Calculated properties

[PBEsol+DMFT] layered perovskite MoO4Sr2: largest long-lived d-shell local moment in the paramagnetic state = 0.846 Bohr magnetons, max. d-shell μ_inst = 1.846 Bohr magnetons, ratio of the quasiparticle effective mass to the band mass = 2.000